Calculated properties

Task: estimate the HSE06 ΔSCF on r2SCAN+rVV10 geometries result for a surface Hf atom (bonded to 6 O, and to 2 F of the adsorbate; 2.0 Å below the adsorbate-free surface's top heavy atom) beside the adsorbed product of the step O-MoF5* + H2O → O-MoF4(OH)* + HF (earlier: MoF6 binds at O-H and loses F as HF) on (-111)-oriented monoclinic HfO2 after surface hydroxylation (2.3 × 10¹⁴ terminal and 2.3 × 10¹⁴ bridging OH groups/cm²) (coverage 0.76 × 10¹⁴ cm⁻²) (remark: its lab check passed, but had no case like this; the product may have lower forms; less sure for a transition metal in a compound).
Answer: hafnium 4f7/2 core-electron binding energy shift (ΔCEBE) from the same level in the substrate 0.41 eV